amorphous InGaZnO4 with 6.9 OH per nm², Si atom (in C2H6Si; bonded to 2 C, and to 2 O of the surface) of the adsorbed product of the step O-H* + O-SiMe2(NMe2)* → (O)2SiMe2* + HNMe2 (earlier: SiMe2(NMe2)2 binds at O-H and loses NMe2 as HNMe2), coverage 0.86 per nm² | r2SCAN+rVV10 (remark: one small patch, and a learned potential made the glass; the surface is metastable, as it has a lower form; the product may have lower forms) | minimum Si–C bond length 1.86 Å | d_max(Si–C) 1.88 Å | adsorbate–substrate bond distance d(Si–O) 1.64 Å | Δz above the uppermost heavy atom of the adsorbate-free surface 0.4 Å
bare W(110) slab, Si atom (in C2H6Si; bonded to 2 C, and to 3 W of the surface) of the adsorbed product of the step SiMe3* → SiMe2* + Me* (earlier: SiMe3(NMe2) dissociates at its bond to NMe2), surface coverage 0.88 nm⁻² | r2SCAN+rVV10 (remark: the product may have lower forms) | minimum Si–C bond length 1.89 Å | d_max(Si–C) 1.93 Å | smallest r(Si–W) to a substrate atom 2.51 Å | distance from Si to the farthest surface W atom bonded to it 2.69 Å | Δz above the uppermost heavy atom of the adsorbate-free surface 2.0 Å
fluorinated monoclinic HfO2(-111), with 18.3 F per nm², Si atom (bonded to 3 C and Cl) of intact adsorbed SiMe3Cl, coverage 0.76 per nm² | r2SCAN+rVV10 (remark: the surface is metastable, as it has a lower form; a bond of the surface opens) | minimum Si–C bond length 1.84 Å | d_max(Si–C) 1.85 Å | length of the Si–Cl bond 2.21 Å | Δz above the uppermost heavy atom of the adsorbate-free surface 2.0 Å
Ru(0001) with one hcp-bound O atom per four top-layer Ru atoms (2×2 periodicity), Si atom (bonded to 4 C) of intact adsorbed SiMe4, surface coverage 0.99 nm⁻² | r2SCAN+rVV10 | minimum Si–C bond length 1.87 Å | d_max(Si–C) 1.90 Å | Δz above the uppermost heavy atom of the adsorbate-free surface 3.0 Å
(111) surface of iridium with 25% of its fcc hollows occupied by oxygen in a 2×2 superstructure, Si atom (bonded to 3 C and Cl) of intact adsorbed SiMe3Cl, surface coverage 0.98 nm⁻² | r2SCAN+rVV10 (remark: at best metastable, as a reacted form is lower) | minimum Si–C bond length 1.85 Å | d_max(Si–C) 1.86 Å | length of the Si–Cl bond 2.15 Å | Δz above the uppermost heavy atom of the adsorbate-free surface 2.8 Å
zinc-blende ZnS(110), with one H2S for each top Zn, a third of them split into SH and H, Si atom (in C3H9Si; bonded to 3 C, and to S of the surface) of the adsorbed product of the step S-H* + SiMe3(NMe2) → S-SiMe3* + HNMe2, coverage 0.82 per nm² | r2SCAN+rVV10 (remark: the surface is metastable, as it has a lower form; the product may have lower forms) | minimum Si–C bond length 1.85 Å | d_max(Si–C) 1.86 Å | adsorbate–substrate bond distance d(Si–S) 2.22 Å | Δz above the uppermost heavy atom of the adsorbate-free surface 1.8 Å
bare Mo(110) slab, Si atom (in C3H9Si; bonded to 3 C, and to 3 Mo of the surface) of reacted SiMe3Cl (split into C3H9Si (on Mo) and Cl (on Mo)), surface coverage 0.89 nm⁻² | r2SCAN+rVV10 (remark: other products may be lower) | minimum Si–C bond length 1.89 Å | d_max(Si–C) 1.92 Å | smallest r(Si–Mo) to a substrate atom 2.64 Å | distance from Si to the farthest surface Mo atom bonded to it 2.75 Å | Δz above the uppermost heavy atom of the adsorbate-free surface 2.2 Å